Task: estimate the r²SCAN+rVV10 result for the (110) surface of CaBiO3 (P21/c).
Answer: surface energy 1.02 J/m2

Q: What does r2SCAN give for the (0001) surface plane of trigonal LaAl2Si2 (No. 164)?
A: The surface energy is 0.90 J/m2.

Task: estimate the LDA result for the (211) surface plane of Ge.
Answer: surface energy 1.23 J/m2
Experiment gives Ge (Fd-3m) a surface energy of 1.06 J/m² ({111} implied).

Q: What does r2SCAN give for the (102) surface plane of tetragonal BiCuOTe (No. 129)?
A: The surface energy is 0.33 J/m2.

Q: What does r²SCAN+rVV10 give for the (311) surface plane of cubic AgGa5O8 (No. 216)?
A: The surface energy is 1.04 J/m2.

Task: estimate the r2SCAN result for the (10-17) surface plane of rhombohedral MgMnTi2O6 (No. 146).
Answer: surface energy 1.11 J/m2

Task: estimate the r2SCAN result for the (100) surface of Y3Sc2Ga3O12 (Ia-3d) (remark: may be polar).
Answer: surface energy 2.10 J/m2

Task: estimate the r2SCAN result for the (010) surface plane of monoclinic SnTaNbO6 (No. 9).
Answer: surface energy 0.93 J/m2

Task: estimate the r2SCAN result for the (112) surface of Ba5Sc6O14 (Cmc21) (remark: perhaps lowered by a distortion).
Answer: surface energy 0.91 J/m2

Q: What does r²SCAN+U+rVV10 give for the (101) surface plane of tetragonal Ba3VO5 (No. 140) (remark: may be polar)?
A: The surface energy is 0.88 J/m2.

Q: What does PBEsol give for the (0001) surface of Ti3GaC2 (P63/mmc)?
A: The surface energy is 2.18 J/m2.

Q: What does r2SCAN give for the (100) surface plane of CuAu-I ordered InGaAs2?
A: The surface energy is 0.62 J/m2.

Task: estimate the r2SCAN result for the (102) surface plane of orthorhombic Ca3AlSb3 (No. 62).
Answer: surface energy 0.61 J/m2

Q: What does r2SCAN give for the (001) surface plane of tetragonal Hf2ZrGeO8 (No. 121)?
A: The surface energy is 1.36 J/m2.

Q: What does r2SCAN give for the (100) surface plane of cubic Hf2ZrN4 (No. 227)?
A: The surface energy is 1.31 J/m2.

Q: What does r2SCAN give for the (211) surface plane of cubic Nb6RhPd (No. 200)?
A: The surface energy is 2.52 J/m2.

Task: estimate the r2SCAN result for the (10-14) surface of Ba2MnRuO6 (R-3m).
Answer: surface energy 1.10 J/m2

Q: What does r2SCAN give for the (02-21) surface of Ba4IrO6 (R-3c)?
A: The surface energy is 0.75 J/m2.

Task: estimate the r2SCAN result for the (11-21) surface plane of trigonal LiY3Zn2 (No. 164).
Answer: surface energy 1.13 J/m2

Q: What does r2SCAN give for the (10-10) surface plane of rhombohedral Ta8Ir (No. 148)?
A: The surface energy is 2.66 J/m2.

Q: What does r²SCAN+rVV10 give for the (131) surface plane of orthorhombic Sc3PN (No. 63)?
A: The surface energy is 1.52 J/m2.

Task: estimate the r2SCAN result for the (001) surface plane of orthorhombic Ba3Al2N4 (No. 52).
Answer: surface energy 0.73 J/m2

Task: estimate the r²SCAN+rVV10 result for the (100) surface of HgZn3Se4 (Pmn21).
Answer: surface energy 0.43 J/m2

Q: What does r²SCAN+rVV10 give for the (150) surface plane of orthorhombic Ca2AuN (No. 63)?
A: The surface energy is 0.83 J/m2.